Relaxed structures from a DFT study of interstitial Cu at the perfect screw dislocation in GaAs (F-43m)

They can include metastable forms and reference structures, such as a clean host or a free molecule. Learned potentials proposed many of the starting structures, and made any amorphous part.

The defect in the dipole's cell (As288CuGa288, net moment 1 μB), relaxed in r2SCAN:
577
Lattice="21.2493 -19.6576 2.0034 20.655 19.6576 -2.0062 0 0 16.0337" pbc="T T T"
Ga 30.104 10.233 -0.964
As 13.836 9.361 -0.769
Ga 13.836 6.902 -0.687
As 27.773 9.469 -0.745
Ga 16.152 10.185 -0.604
Ga 23.123 10.262 -0.562
As 16.15 12.64 -0.577
Ga 25.43 13.562 -0.59
As 18.51 6.121 -0.503
As 25.461 6.183 -0.546
Ga 20.819 6.964 -0.48
As 20.811 9.419 -0.528
As 23.117 12.718 -0.506
Ga 18.46 13.478 -0.479
Ga 18.538 3.67 -0.354
Ga 25.476 3.729 -0.383
As 18.437 15.931 -0.338
Ga 20.738 16.785 -0.3
Ga 40.719 0.4 0.018
As 20.659 19.234 -0.038
Ga 5.795 0.484 0.114
As 25.691 -3.661 0.398
Ga 14.121 -2.957 0.385
As 5.69 2.923 0.387
Ga 35.981 3.617 0.444
Ga 28 -2.808 0.484
Ga 29.981 0.551 0.501
As 33.679 2.754 0.641
Ga 8.005 3.696 0.622
As 11.853 -3.885 0.696
As 8.01 6.162 0.734
As 30.407 -6.94 0.836
Ga 11.81 -6.3 0.777
Ga 31.283 6.958 0.916
As 10.336 9.4 0.978
As 31.29 9.415 0.99
As 9.459 -6.97 1.124
Ga 10.33 6.94 1.062
Ga 32.72 -6.144 1.188
As 28.935 6.266 1.239
Ga 12.67 10.168 1.201
As 32.705 -3.673 1.274
As 12.727 2.783 1.331
Ga 28.95 3.845 1.329
Ga 26.611 10.289 1.299
As 15.017 6.088 1.362
As 17.325 9.378 1.416
As 24.294 9.458 1.428
As 26.615 12.748 1.367
Ga 14.987 13.444 1.421
Ga 7.045 -2.767 1.529
Ga 15.03 3.632 1.517
As 21.987 6.157 1.534
Ga 17.33 6.922 1.474
Ga 24.297 7.002 1.462
Ga 19.637 10.217 1.474
As 19.629 12.671 1.517
Ga 21.937 13.515 1.521
As 4.744 -3.638 1.585
Ga 35.032 -2.929 1.581
As 26.662 2.907 1.608
As 10.715 -0.57 1.663
As 19.706 2.85 1.689
Ga 22.007 3.702 1.679
As 21.905 15.967 1.673
Ga 12.947 0.368 1.92
Ga 26.594 0.437 1.938
As 17.496 -0.455 2.031
As 34.94 -0.485 1.958
As 24.327 -0.397 2.006
Ga 2.283 0.439 2.001
Ga 19.786 0.403 1.981
Ga 37.246 0.374 2.021
As 6.966 -0.333 2.095
As 20.006 -16.808 2.294
Ga 22.309 -15.954 2.309
As 22.191 -3.694 2.295
Ga 17.567 -2.906 2.28
Ga 24.49 -2.838 2.335
As 22.283 -13.5 2.447
As 19.92 -6.99 2.446
Ga 22.229 -6.147 2.449
As 15.267 -3.754 2.408
As 37.178 2.816 2.394
Ga 4.535 3.73 2.408
Ga 17.628 -12.743 2.496
Ga 24.595 -12.663 2.52
As 17.619 -10.285 2.547
As 24.593 -10.204 2.549
Ga 19.932 -9.446 2.495
Ga 15.278 -6.208 2.543
As 15.313 -13.579 2.599
As 26.91 -6.904 2.607
As 29.262 -3.617 2.613
Ga 10.613 -2.915 2.616
Ga 26.906 -9.36 2.681
As 9.177 3.011 2.723
Ga 12.965 -9.478 2.764
As 12.968 -7.029 2.778
Ga 29.241 -6.09 2.781
Ga 32.478 3.659 2.767
As 32.476 6.119 2.851
Ga 29.981 0.654 3.017
Ga 30.11 10.253 3.047
Ga 9.081 0.607 3.071
As 11.524 6.104 3.134
As 33.927 -7.041 3.181
Ga 8.289 -6.098 3.193
Ga 11.525 3.638 3.23
As 13.843 9.355 3.246
Ga 31.571 -2.902 3.329
As 30.124 3.059 3.308
Ga 13.846 6.901 3.328
Ga 27.769 7.036 3.286
As 27.777 9.485 3.278
As 8.316 -3.628 3.365
Ga 16.157 10.181 3.406
Ga 23.118 10.256 3.447
As 16.157 12.635 3.434
Ga 25.425 13.553 3.412
As 18.5 6.113 3.505
As 25.462 6.195 3.462
Ga 20.811 6.959 3.526
As 20.805 9.414 3.48
As 23.112 12.711 3.501
Ga 18.466 13.477 3.531
As 36.233 -3.762 3.558
Ga 3.549 -2.833 3.646
As 16.214 2.811 3.587
Ga 25.48 3.74 3.584
Ga 38.531 -2.91 3.691
As 23.178 2.891 3.703
Ga 18.524 3.658 3.655
As 18.445 15.931 3.675
Ga 20.742 16.788 3.713
As 27.881 -0.328 3.939
As 38.48 -0.459 3.954
As 3.396 -0.394 3.983
As 20.949 -0.425 4.009
Ga 16.259 0.373 3.972
Ga 23.221 0.443 3.984
Ga 40.766 0.401 4.005
As 20.67 19.237 3.985
As 13.934 -0.483 4.074
Ga 5.661 0.439 4.072
Ga 33.907 0.367 4.078
As 23.481 -16.771 4.289
Ga 18.831 -15.998 4.333
As 18.733 -3.728 4.299
Ga 21.03 -2.874 4.269
As 31.664 -0.561 4.329
Ga 18.759 -6.182 4.444
As 25.689 -3.64 4.398
Ga 14.078 -2.927 4.393
As 5.712 2.906 4.395
As 18.803 -13.542 4.479
As 25.761 -13.475 4.53
Ga 21.115 -12.698 4.461
As 21.104 -10.242 4.502
Ga 23.419 -9.401 4.537
As 16.451 -7.022 4.533
As 23.409 -6.944 4.478
Ga 27.992 -2.769 4.459
Ga 35.997 3.633 4.463
Ga 14.148 -12.757 4.65
Ga 16.458 -9.476 4.569
Ga 25.724 -6.1 4.566
Ga 28.075 -12.656 4.7
As 14.146 -10.307 4.719
As 28.077 -10.203 4.705
As 11.745 -3.662 4.683
As 33.691 2.787 4.653
Ga 7.998 3.831 4.681
As 30.413 -6.97 4.843
Ga 11.759 -6.147 4.778
As 7.987 6.251 4.757
Ga 30.404 -9.426 4.931
Ga 31.282 6.952 4.919
As 10.34 9.404 4.987
As 31.288 9.41 4.995
As 9.451 -6.942 5.142
Ga 10.333 6.949 5.067
Ga 32.768 -6.3 5.173
As 32.814 -3.881 5.237
Ga 12.678 10.148 5.226
As 28.946 6.216 5.256
Ga 26.598 10.299 5.309
As 12.72 2.734 5.372
Ga 28.933 3.768 5.357
As 15.011 6.072 5.381
As 17.324 9.372 5.429
As 24.288 9.454 5.438
As 26.598 12.749 5.382
Ga 14.995 13.432 5.435
Ga 7.062 -2.809 5.504
Ga 15.027 3.608 5.541
As 21.981 6.159 5.541
Ga 17.326 6.914 5.486
Ga 24.29 6.999 5.471
Ga 19.637 10.215 5.485
As 19.633 12.672 5.529
Ga 21.943 13.519 5.531
As 4.747 -3.652 5.586
Ga 35.086 -2.961 5.576
As 26.635 2.936 5.611
Ga 9.043 0.555 5.675
As 19.704 2.851 5.694
Ga 22.005 3.707 5.681
As 21.917 15.974 5.683
As 35.147 -0.514 5.948
Ga 26.701 0.494 5.889
As 17.492 -0.461 5.978
As 6.834 -0.388 6.026
As 24.41 -0.381 6.009
Ga 2.3 0.439 6.046
Ga 19.772 0.402 5.957
Ga 37.391 0.371 6.016
Ga 12.85 0.329 6.137
As 20.014 -16.81 6.3
Ga 22.314 -15.961 6.314
As 22.202 -3.684 6.308
Ga 17.559 -2.909 6.275
Ga 24.504 -2.828 6.345
As 15.261 -3.761 6.389
As 37.203 2.805 6.395
Ga 4.534 3.728 6.391
As 22.288 -13.506 6.454
Ga 17.633 -12.735 6.509
Ga 24.598 -12.665 6.529
Ga 19.936 -9.439 6.507
As 19.925 -6.983 6.459
Ga 15.277 -6.214 6.539
Ga 22.235 -6.141 6.46
As 15.319 -13.567 6.618
As 17.624 -10.278 6.561
As 24.588 -10.211 6.556
As 26.899 -6.934 6.607
As 29.225 -3.663 6.585
Ga 12.962 -9.479 6.74
Ga 26.906 -9.391 6.681
As 12.96 -7.026 6.726
As 9.171 2.869 6.656
Ga 29.222 -6.124 6.776
Ga 10.61 -3.015 6.83
Ga 32.466 3.647 6.783
As 31.674 -0.605 6.909
As 32.462 6.111 6.86
Ga 31.574 -3.047 7.132
As 10.696 -0.59 7.088
As 11.507 6.102 7.139
Ga 30.104 10.239 7.055
As 33.942 -7.072 7.213
Ga 8.267 -6.104 7.215
Ga 11.479 3.64 7.207
As 30.12 2.954 7.328
Ga 13.838 6.892 7.343
Ga 27.758 7.044 7.272
As 13.84 9.345 7.271
As 27.769 9.485 7.277
As 8.272 -3.648 7.406
Ga 16.155 10.175 7.419
Ga 25.429 13.562 7.431
As 18.509 6.123 7.518
As 25.457 6.191 7.47
Ga 20.818 6.966 7.538
As 20.809 9.421 7.493
Ga 23.122 10.263 7.458
As 16.156 12.63 7.451
As 23.115 12.719 7.515
Ga 18.464 13.473 7.543
As 36.243 -3.774 7.579
As 16.24 2.816 7.606
Ga 25.467 3.738 7.613
Ga 38.538 -2.917 7.705
Ga 3.564 -2.824 7.652
As 23.167 2.89 7.708
Ga 18.537 3.672 7.665
As 18.445 15.926 7.69
Ga 20.743 16.784 7.723
Ga 33.842 0.306 7.905
As 38.51 -0.468 7.987
As 3.494 -0.381 8.008
As 20.921 -0.421 8.004
As 27.747 -0.416 7.995
Ga 16.425 0.38 7.978
Ga 23.21 0.44 7.962
Ga 40.774 0.402 8.026
As 20.67 19.233 7.991
As 14.186 -0.505 8.062
Ga 5.795 0.484 8.132
Ga 29.917 0.633 8.111
As 23.48 -16.769 8.302
Ga 18.845 -15.993 8.343
As 18.72 -3.722 8.304
Ga 21.022 -2.871 8.275
As 25.688 -3.665 8.403
Ga 14.122 -2.955 8.404
As 5.691 2.923 8.405
As 18.81 -13.541 8.486
As 25.764 -13.475 8.542
Ga 21.119 -12.699 8.467
As 21.106 -10.245 8.509
Ga 23.419 -9.407 8.546
As 16.439 -7.016 8.543
As 23.405 -6.952 8.487
Ga 18.75 -6.178 8.453
Ga 28.007 -2.849 8.491
Ga 35.989 3.595 8.457
Ga 16.448 -9.473 8.579
Ga 25.719 -6.121 8.571
As 33.677 2.722 8.631
Ga 8.005 3.697 8.639
Ga 14.136 -12.747 8.662
Ga 28.071 -12.637 8.743
As 14.126 -10.284 8.727
As 28.073 -10.191 8.73
As 11.853 -3.882 8.715
As 30.407 -6.966 8.845
Ga 11.811 -6.297 8.795
As 8.01 6.163 8.752
Ga 30.406 -9.424 8.94
Ga 31.286 6.956 8.932
As 10.335 9.403 8.998
As 31.289 9.413 9.007
As 9.459 -6.965 9.143
Ga 10.33 6.942 9.081
Ga 32.749 -6.242 9.155
As 32.763 -3.806 9.19
As 28.934 6.268 9.248
Ga 12.664 10.18 9.231
Ga 28.923 3.847 9.327
Ga 26.611 10.289 9.324
As 12.727 2.785 9.351
As 15.016 6.092 9.393
As 17.324 9.378 9.443
As 24.293 9.458 9.448
As 26.615 12.748 9.389
Ga 14.981 13.447 9.44
Ga 7.042 -2.766 9.549
Ga 15.029 3.634 9.542
Ga 17.33 6.923 9.497
Ga 24.296 7.003 9.482
Ga 19.636 10.218 9.496
As 19.626 12.672 9.544
Ga 21.935 13.515 9.543
As 4.741 -3.637 9.606
Ga 35.059 -2.945 9.567
As 26.647 2.914 9.614
As 21.987 6.157 9.553
As 10.713 -0.568 9.681
As 19.707 2.849 9.707
Ga 22.007 3.702 9.697
As 21.902 15.967 9.7
As 35.044 -0.494 9.905
Ga 12.945 0.37 9.939
Ga 26.585 0.455 9.937
As 17.498 -0.455 10.049
As 24.328 -0.404 10.017
Ga 2.29 0.439 10.025
Ga 19.789 0.403 10
Ga 37.327 0.358 10
As 6.962 -0.331 10.116
As 20.018 -16.809 10.313
Ga 22.316 -15.953 10.327
As 22.196 -3.695 10.312
Ga 17.568 -2.907 10.298
As 15.268 -3.755 10.425
Ga 24.5 -2.847 10.352
As 37.185 2.798 10.406
Ga 4.537 3.732 10.427
As 22.285 -13.5 10.465
Ga 17.625 -12.749 10.514
Ga 24.596 -12.665 10.537
Ga 19.931 -9.448 10.513
As 19.92 -6.992 10.463
Ga 22.23 -6.149 10.467
As 15.309 -13.594 10.615
As 17.618 -10.29 10.564
As 24.589 -10.209 10.566
As 26.9 -6.918 10.619
Ga 15.278 -6.208 10.561
As 29.232 -3.66 10.605
Ga 10.612 -2.914 10.634
As 31.853 -0.539 10.648
Ga 26.902 -9.37 10.695
As 9.177 3.014 10.741
Ga 12.965 -9.479 10.782
As 12.968 -7.03 10.795
Ga 29.23 -6.122 10.788
Ga 32.488 3.623 10.761
As 32.466 6.091 10.862
Ga 31.558 -2.939 11.108
Ga 9.079 0.609 11.088
Ga 29.837 0.658 11.136
Ga 30.11 10.246 11.065
As 33.915 -7.026 11.211
Ga 8.288 -6.098 11.212
Ga 11.524 3.643 11.249
As 11.523 6.111 11.154
As 30.113 3.036 11.288
Ga 27.776 7.012 11.314
As 13.832 9.381 11.28
As 27.78 9.467 11.298
As 8.316 -3.628 11.384
Ga 13.84 6.92 11.354
Ga 16.152 10.193 11.428
Ga 25.425 13.553 11.432
As 18.502 6.112 11.525
As 25.463 6.189 11.48
Ga 20.812 6.958 11.545
As 20.807 9.413 11.499
Ga 23.119 10.255 11.467
As 16.143 12.647 11.461
As 23.113 12.71 11.52
As 36.218 -3.758 11.578
As 16.216 2.809 11.606
Ga 25.479 3.736 11.611
Ga 18.455 13.483 11.554
Ga 38.52 -2.911 11.71
Ga 3.546 -2.831 11.669
As 23.18 2.886 11.72
Ga 18.526 3.657 11.674
As 18.426 15.937 11.702
Ga 20.727 16.789 11.736
As 38.476 -0.461 11.984
As 3.392 -0.393 12.012
As 20.957 -0.427 12.026
As 27.812 -0.376 11.97
Ga 16.26 0.371 11.99
Ga 23.233 0.437 12.007
Ga 33.876 0.363 11.993
Ga 40.761 0.399 12.033
As 20.649 19.237 12.02
As 13.934 -0.484 12.09
Ga 5.658 0.441 12.095
As 23.485 -16.77 12.309
Ga 18.832 -15.999 12.35
As 18.735 -3.732 12.315
Ga 21.034 -2.877 12.287
As 25.697 -3.648 12.418
Ga 14.077 -2.929 12.41
As 5.713 2.909 12.415
As 18.803 -13.544 12.496
As 25.765 -13.471 12.548
Ga 21.114 -12.699 12.478
As 21.104 -10.243 12.519
As 16.45 -7.028 12.55
As 23.408 -6.946 12.496
Ga 18.758 -6.186 12.462
Ga 28.019 -2.818 12.499
Ga 35.979 3.613 12.474
Ga 16.453 -9.483 12.586
Ga 23.418 -9.403 12.555
Ga 25.724 -6.107 12.584
Ga 14.14 -12.774 12.664
Ga 28.078 -12.649 12.718
As 14.141 -10.32 12.735
As 28.079 -10.195 12.723
As 11.744 -3.665 12.7
As 33.664 2.766 12.67
Ga 8 3.837 12.699
Ga 11.759 -6.15 12.796
As 7.99 6.259 12.775
Ga 30.405 -9.409 12.948
As 30.407 -6.949 12.858
Cu 31.59 -0.231 12.924
Ga 31.28 6.931 12.94
As 10.337 9.425 13.005
As 31.286 9.394 13.01
Ga 10.335 6.964 13.085
As 9.45 -6.948 13.159
Ga 32.736 -6.179 13.166
As 32.728 -3.729 13.202
Ga 12.655 10.224 13.243
As 28.957 6.162 13.276
Ga 26.601 10.292 13.325
As 12.72 2.734 13.388
Ga 28.945 3.697 13.431
As 15.012 6.073 13.394
As 17.323 9.375 13.444
As 26.6 12.743 13.397
Ga 7.062 -2.808 13.522
Ga 17.326 6.917 13.503
Ga 24.293 6.993 13.492
As 24.291 9.449 13.455
Ga 19.637 10.216 13.501
As 19.631 12.673 13.545
Ga 14.971 13.465 13.454
Ga 21.942 13.519 13.546
As 4.748 -3.653 13.605
Ga 35.04 -2.927 13.575
As 26.63 2.922 13.636
Ga 15.027 3.609 13.556
As 21.984 6.155 13.558
Ga 9.044 0.557 13.693
As 19.708 2.848 13.71
Ga 22.01 3.702 13.702
As 21.914 15.974 13.698
As 17.495 -0.465 13.992
As 35.049 -0.49 13.958
As 6.836 -0.388 14.045
As 24.416 -0.388 14.036
Ga 19.775 0.399 13.973
Ga 37.319 0.363 14.022
Ga 26.707 0.49 13.966
Ga 2.285 0.44 14.072
Ga 12.85 0.328 14.153
As 20.01 -16.811 14.318
Ga 22.311 -15.96 14.331
As 22.206 -3.687 14.327
Ga 17.559 -2.913 14.29
As 15.26 -3.765 14.405
Ga 24.511 -2.834 14.369
As 37.184 2.803 14.413
Ga 4.533 3.73 14.409
As 22.288 -13.505 14.471
Ga 17.625 -12.742 14.524
Ga 24.599 -12.662 14.546
Ga 19.933 -9.443 14.525
As 19.924 -6.987 14.477
Ga 22.235 -6.143 14.478
As 15.31 -13.582 14.632
As 17.619 -10.284 14.578
As 24.591 -10.207 14.574
As 26.904 -6.923 14.628
Ga 15.275 -6.219 14.555
As 29.238 -3.635 14.629
Ga 26.91 -9.382 14.699
As 12.958 -7.033 14.742
As 9.172 2.871 14.672
Ga 12.959 -9.488 14.756
Ga 29.225 -6.098 14.797
Ga 10.611 -3.016 14.846
Ga 32.412 3.623 14.837
As 32.456 6.094 14.882
As 10.697 -0.59 15.104
As 33.893 -6.969 15.236
Ga 8.268 -6.107 15.231
Ga 31.569 -2.912 15.189
As 31.658 -0.498 15.194
Ga 11.481 3.643 15.222
As 11.507 6.106 15.153
Ga 27.768 7.024 15.287
As 8.273 -3.651 15.422
As 30.109 2.846 15.407
As 36.194 -3.741 15.595
As 16.242 2.812 15.619
Ga 38.5 -2.904 15.726
Ga 3.562 -2.824 15.668
As 23.171 2.886 15.729
As 38.431 -0.457 16.02
As 3.493 -0.381 16.024
As 20.92 -0.423 16.021
As 27.791 -0.385 16.038
Ga 33.798 0.33 15.996
Ga 16.426 0.377 15.991
Ga 23.211 0.435 15.985
As 14.186 -0.507 16.076
As 23.477 -16.767 16.32
As 18.719 -3.724 16.32
Ga 21.02 -2.872 16.29
Ga 18.83 -15.997 16.357
As 18.805 -13.543 16.502
Ga 21.115 -12.701 16.483
As 21.106 -10.246 16.526
As 23.408 -6.951 16.505
Ga 18.748 -6.18 16.469
As 25.766 -13.471 16.559
Ga 16.444 -9.477 16.596
Ga 23.419 -9.406 16.563
As 16.437 -7.019 16.559
Ga 25.722 -6.114 16.592
Ga 14.127 -12.757 16.677
As 14.122 -10.291 16.743
As 28.077 -10.18 16.749
Ga 28.073 -12.63 16.762
Ga 30.408 -9.404 16.962
